Calculated properties

| compound | space group | system | theory | average outward relaxation of the first-neighbor shell around the defect [Å] | max. displacement of host atoms [Å] |
|---|---|---|---|---|---|
| B1 sodium bromide | - | neutral bromine-site vacancy (V_Br), supercell of 32 atoms | DFT (PBEsol) | -0.019 | 0.019 |
| Hf3ZrO8 | Pmm2 | neutral Hf vacancy (site 1 of 2), 24-atom cell | DFT (PBE) | 0.181 | 0.775 |
| ordered Ge₀.₅Si₀.₅O₂ | C2, no. 5 | neutral oxygen-site vacancy (V_O) (site 3 of 5), supercell of 36 atoms | r2SCAN meta-GGA | -0.313 | 0.715 |
| Mg₆S₅Se | P3m1, no. 156 | neutral sulfur-site vacancy (V_S) (site 2 of 5), supercell of 36 atoms | DFT (PBEsol) | -0.209 | 0.265 |
| ordered Si₀.₂₅Ge₀.₇₅O₂ | Immm, no. 71 | neutral oxygen-site vacancy (V_O) (site 1 of 3), supercell of 36 atoms | DFT (PBE) | -0.043 | 0.172 |
| C54 titanium disilicide | Fddd, no. 70 | neutral titanium-site vacancy (V_Ti), supercell of 36 atoms | DFT (PBEsol) | -0.040 | 0.126 |
| zirconium carbosulfide MAX phase | - | neutral carbon-site vacancy (V_C), supercell of 32 atoms | r2SCAN meta-GGA | 0.076 | 0.077 |
| stannite Cu2HgSnSe4 | I-42m | neutral Sn-on-Se antisite, 32-atom cell | r2SCAN meta-GGA | 0.104 | 0.418 |
| ordered Al₀.₈Ga₀.₂N | R3̄m, no. 166 | neutral antisite gallium on the aluminum sublattice (Ga_Al) (site 2 of 2), supercell of 40 atoms | DFT (PBEsol) | 0.034 | 0.035 |
| Ga₆PAs₅ | P3m1, no. 156 | neutral arsenic-site vacancy (V_As) (site 5 of 5), supercell of 36 atoms | DFT (PBEsol) | -0.335 | 0.414 |
| CoNiSi4 | R-3m | neutral Co-on-Si antisite (10-fold site), 24-atom cell | DFT-LDA | -0.016 | 0.050 |
| TiSiC₂ | P3m1, no. 156 | neutral carbon-site vacancy (V_C) (next to 1 Si and 3 Ti), supercell of 36 atoms | DFT (PBEsol) | -0.143 | 0.206 |
| anhydrite II (calcium sulfate) | - | neutral oxygen-site vacancy (V_O) (site 1 of 2), supercell of 48 atoms | r2SCAN meta-GGA | -0.160 | 0.168 |
| vacancy-ordered double perovskite rubidium hexachloroplatinate | - | neutral rubidium-site vacancy (V_Rb), supercell of 36 atoms | DFT (PBEsol) | 0.043 | 0.049 |
| TiSn₃S₇Se | Cm, no. 8 | neutral tin-site vacancy (V_Sn) (next to 6 S), supercell of 24 atoms | r2SCAN meta-GGA | -0.163 | 0.949 |
| TaWC2 | P-6m2 | neutral W vacancy, 32-atom cell | DFT (PBEsol) | 0.058 | 0.147 |